{"compound": "amorphous 3:1:2 indium-gallium-zinc oxide", "system": "O atom (of those within 4 Å) whose 1s level changes most at an O vacancy (charge +2)", "method": "LAK ΔSCF on r2SCAN geometries", "remark": "not checked against measurements; a learned potential made the glass; some sites aren't minima in HSE06; some sites include a lasting rearrangement of the glass", "intersite spread in the chemical shift of the O 1s photoelectron binding energy (1σ, 29 sites) [eV]": 0.38}